DFT results

We ran optB86b-vdW on LuLiSeS in P1 (remark: doubtful: it includes the strain energy of another functional's geometry) and found that its ΔH_mix relative to LiLuS2 (R-3m) and LiLuSe2 (R-3m) is 6.681 meV/atom.